- monoclinic (P21/c) Hf0.5Zr0.5O2 with Y on 6.25% of the cation sites and compensating vacancies on 1.56% of the O sites, clamped to the polar phase's (001) plane at +2% biaxial strain, in its own lowest orientation, one quasi-random Hf15Zr15Y2O63 cell: HSE06 on r2SCAN+rVV10 geometries (remark: not checked against measurements) theoretical VBM–CBM gap (counting any defect levels) 5.23 eV
- Pca2₁ HfO2 with 12.5% Al on cation sites and 6.25% F on anion sites, zero stress, single Hf28Al4O60F4 SQS, homogeneous polarization switching via Pbcm, O ions crossing the cation planes: HSE06 on r2SCAN+rVV10 geometries (remark: a more distorted form of the stress-free polar phase is lower) theoretical VBM–CBM gap (at the transition state) 5.69 eV
- Li/V co-doped rocksalt AlN with 16.7% Li and 16.7% V on the cation sites, unstressed, disorder represented by a single Al32Li8V8N48 quasirandom cell: DFT (r2SCAN) (remark: the same calculation in HSE06 missed its lab check) theoretical VBM–CBM gap (counting any defect levels) 0.59 eV
- TiO2 in the α-PbO2 structure with 2 Ti replaced by Ga and 1 oxygen vacancy in a cell of 12 formula units, lowest-energy config. found, stress σ = 0, s.g. P1: HSE06 on r2SCAN+rVV10 geometries (remark: not checked against measurements; the α-PbO2-type cell's phonons weren't tested) theoretical VBM–CBM gap 4.15 eV
- P21/c monoclinic phase of Hf0.25Zr0.75O2 with Ce dopants occupying 6.25% of cation sites, unstressed, disorder represented by a single Zr23Hf7Ce2O64 quasirandom cell: r2SCAN+rVV10 (remark: not checked against measurements) theoretical VBM–CBM gap (counting any defect levels) 2.47 eV
- polar Pca2₁ ZrO2 containing Mg on 6.25% of cation sites together with compensating O-site vacancies on 3.12% of O sites, (111) film, in-plane biaxial strain 0%, a single quasi-random Zr30Mg2O62 configuration: HSE06 on r2SCAN+rVV10 geometries (remark: not checked against measurements) theoretical VBM–CBM gap (counting any defect levels) 5.27 eV
- HfO2 (Pca2₁) doped with Ti at 6.25% of the cation sublattice, Hf30Ti2O64 SQS (one configuration), (111) film strained biaxially by -3%, collective polarization reversal, anions crossing the cation planes, Pbcm-mediated: HSE06 on r2SCAN+rVV10 geometries theoretical VBM–CBM gap (at the transition state) 4.79 eV
- wurtzite AlN with 25% Ca and 25% Ti on the cation sublattice, unstressed, disorder represented by a single Al24Ca12Ti12N48 quasirandom cell: hybrid DFT (HSE06) (remark: this method missed its lab check) theoretical VBM–CBM gap (counting any defect levels) 2.60 eV
- HfO2 in the antipolar Pbca structure with a cation-site Sn doping level of 3.12%, unstressed, disorder represented by a single Hf31SnO64 quasirandom cell: HSE06 on r2SCAN+rVV10 geometries (remark: not checked against measurements) theoretical VBM–CBM gap (counting any defect levels) 5.73 eV
- non-polar orthorhombic (Pbcn) HfO2 with Mg on 3.12% of the cation sites and compensating vacancies on 1.56% of the O sites, clamped to the polar phase's (001) plane at -1% biaxial strain, in its own lowest orientation, one quasi-random Hf31MgO63 cell: HSE06 on r2SCAN+rVV10 geometries (remark: not checked against measurements) theoretical VBM–CBM gap (counting any defect levels) 5.57 eV
- monoclinic (P21/c) Hf0.5Zr0.5O2 with Ga on 3.12% of the cation sites and Ta on 3.12% of the cation sites, stress-free, one quasi-random Hf15Zr15GaTaO64 cell: r2SCAN+rVV10 (remark: not checked against measurements) theoretical VBM–CBM gap (counting any defect levels) 4.10 eV
- polar orthorhombic (Pca21) ZrO2 with Se on 6.25% of the anion sites, supercell of Zr32O60Se4, σij = 0 for all components: DFT (r2SCAN) (remark: not checked against measurements) theoretical VBM–CBM gap (counting any defect levels) 2.52 eV
- Hf0.5Zr0.5O2 (Pca2₁) doped with Ge at 6.25% of the cation sublattice, (111) epitaxial film, 0% biaxial strain, alloy modeled by one Hf15Zr15Ge2O64 SQS, polarization reversal of 32 formula units along the lowest path found without constraints: HSE06 on r2SCAN+rVV10 geometries (remark: the saddle is unconfirmed) theoretical VBM–CBM gap (at the transition state) 5.75 eV
- P42/nmc-phase HfO2 with 6.25% La and 6.25% Y cation substitution, compensated by vacancies on 3.12% of the O sites, unstressed, disorder represented by a single Hf28La2Y2O62 quasirandom cell: HSE06 on r2SCAN+rVV10 geometries (remark: not checked against measurements; the tetragonal cell is distorted, and is tetragonal only on average) theoretical VBM–CBM gap (counting any defect levels) 5.89 eV
- monoclinic (P21/c) ZrO2, clamped to the polar phase's (001) plane at -2% biaxial strain, in its own lowest orientation: HSE06 on r2SCAN+rVV10 geometries (remark: not checked against measurements) theoretical VBM–CBM gap 5.34 eV
- Hf0.5Zr0.5O2 in the tetragonal P42/nmc structure with Ba replacing 3.12% of the cations, charge-balanced by vacancies on 1.56% of the O sites, +3% biaxial strain relative to the polar phase's (111) plane, lowest-energy orientation for this phase, one Zr16Hf15BaO63 SQS cell: HSE06 on r2SCAN+rVV10 geometries (remark: not checked against measurements; the tetragonal cell is distorted, and is tetragonal only on average) theoretical VBM–CBM gap (counting any defect levels) 5.40 eV
- Sr-doped monoclinic Hf0.5Zr0.5O2 (P21/c) with Sr on 3.12% of cation sites and charge-compensating vacancies on 1.56% of O sites, 0% biaxial strain relative to the polar phase's (001) plane, lowest-energy orientation for this phase, one Zr16Hf15SrO63 SQS cell: DFT (r2SCAN) (remark: not checked against measurements) theoretical VBM–CBM gap (counting any defect levels) 4.32 eV
- tetragonal (P42/nmc) Hf0.5Zr0.5O2 doped with 6.25 at.% Ti (cation basis), 0% biaxial strain relative to the polar phase's (001) plane, lowest-energy orientation for this phase, one Hf15Zr15Ti2O64 SQS cell: HSE06 on r2SCAN+rVV10 geometries (remark: not checked against measurements) theoretical VBM–CBM gap (counting any defect levels) 5.17 eV
- antipolar orthorhombic (Pbca) HfO2 with Se on 6.25% of the anion sites, supercell of Hf32O60Se4, σij = 0 for all components: HSE06 on r2SCAN+rVV10 geometries (remark: not checked against measurements) theoretical VBM–CBM gap (counting any defect levels) 3.47 eV
- wurtzite-structure ZnO with 8.33% of its cation sites occupied by Ca, stress-free, single Zn44Ca4O48 special quasirandom structure, collective polarization reversal through the hexagonal-BN-like intermediate: HSE06 on r2SCAN+rVV10 geometries theoretical VBM–CBM gap (at the transition state) 2.83 eV
- polar Pca2₁ Hf0.5Zr0.5O2 containing Ca on 3.12% of cation sites together with compensating O-site vacancies on 1.56% of O sites, (111) layer under equibiaxial strain of +2%, one Zr16Hf15CaO63 special quasi-random cell, domain-wall-free switching with interchange of spacer and polar sublayers: HSE06 on r2SCAN+rVV10 geometries (remark: another path to the same state is lower) theoretical VBM–CBM gap (at the transition state) 5.34 eV
- wurtzite-structure GaN with 16.7% of its cation sites occupied by Y, (0001) film, -3% biaxial strain, Ga40Y8N48 SQS cell, homogeneous polarization switching via the h-BN-like structure: HSE06 on r2SCAN+rVV10 geometries theoretical VBM–CBM gap (at the transition state) 2.49 eV
- Er-doped monoclinic Hf0.5Zr0.5O2 (P21/c) with Er on 6.25% of cation sites and charge-compensating vacancies on 1.56% of O sites, +2% biaxial strain relative to the polar phase's (111) plane, lowest-energy orientation for this phase, one Hf15Zr15Er2O63 SQS cell: DFT (PBEsol) (remark: not checked against measurements; 4f levels left out) theoretical VBM–CBM gap (counting any defect levels) 3.67 eV
- rock salt Al0.75Sc0.25N with Zn on 2.08% of the cation sites and O on 2.08% of the anion sites, stress-free, one quasi-random Al35Sc12ZnN47O cell: DFT (r2SCAN) (remark: the same calculation in HSE06 missed its lab check) theoretical VBM–CBM gap (counting any defect levels) 2.29 eV
- wurtzite-structure GaN with 8.33% of its cation sites occupied by Gd, unstressed, disorder represented by a single Ga44Gd4N48 quasirandom cell: hybrid DFT (HSE06) (remark: this method missed its lab check; 4f levels left out) theoretical VBM–CBM gap (counting any defect levels) 3.13 eV
- tetragonal (P42/nmc) Hf0.5Zr0.5O2 doped with 6.25 at.% Ce (cation basis), -2% biaxial strain relative to the polar phase's (001) plane, lowest-energy orientation for this phase, one Hf15Zr15Ce2O64 SQS cell: HSE06 on r2SCAN+rVV10 geometries (remark: not checked against measurements) theoretical VBM–CBM gap (counting any defect levels) 4.34 eV
- HfO2 (Pca2₁) doped with Ce at 3.12% of the cation sublattice, unstressed, disorder represented by a single Hf31CeO64 quasirandom cell: HSE06 on r2SCAN+rVV10 geometries (remark: not checked against measurements) theoretical VBM–CBM gap (counting any defect levels) 4.07 eV
- La,Gd-codoped polar orthorhombic (Pca2_1) ZrO2 with La on 3.12% and Gd on 3.12% of the cation sites and compensating vacancies on 1.56% of the O sites, unstressed, disorder represented by a single Zr30LaGdO63 quasirandom cell: HSE06 on r2SCAN+rVV10 geometries (remark: not checked against measurements; 4f levels left out) theoretical VBM–CBM gap (counting any defect levels) 4.86 eV
- monoclinic P21/c phase of HfO2 with 3.12% of the O atoms removed for charge compensation and 12.5% of the cations replaced by Al, layer by layer, in adjacent cation planes normal to the b axis of the ferroelectric phase, supercell of Hf28Al4O62, σij = 0 for all components: HSE06 on r2SCAN+rVV10 geometries (remark: not checked against measurements) theoretical VBM–CBM gap (counting any defect levels) 5.77 eV
- wurtzite-structure AlN with 33.3% of its cation sites occupied by Lu, (0001) film, in-plane biaxial strain +2%, a single quasi-random Al32Lu16N48 configuration: DFT (PBEsol) (remark: the same calculation in HSE06 missed its lab check) theoretical VBM–CBM gap (counting any defect levels) 2.76 eV
- Al-doped, O-deficient anatase TiO2 (2 Al_Ti + 1 V_O in 12 f.u.), single SQS, zero stress, space group P1: DFT (LDA) (remark: not checked against measurements) theoretical VBM–CBM gap 2.68 eV
- tetragonal P42/nmc phase of Hf0.5Zr0.5O2 with Sc on 6.25% of the cation sublattice, 1.56% of O sites vacant for charge compensation and a further 3.12% vacant without compensation, unstressed, disorder represented by a single Hf15Zr15Sc2O61 quasirandom cell: HSE06 on r2SCAN+rVV10 geometries (remark: not checked against measurements) theoretical VBM–CBM gap (counting any defect levels) 1.78 eV